Compound; Space group; Case; Theory; Result
Mg2Y3Li; P4/mmm, no. 123; -; rMS-RPBEl; cell volume per atom 27.8 Å^3/atom
CoCu3; R-3m, no. 166; in the unit cell of CoPt3; DFT-LDA; "near-Fermi-level density of states (DOS, window half-width ≈ 0.2 eV) 0.913 states/eV per atom; mean magnitude of the group velocity on the Fermi surface 3.530 10⁵ m/s; spin polarization around the Fermi energy -61.54 %; highest spin moment of any atom 1.746 μB"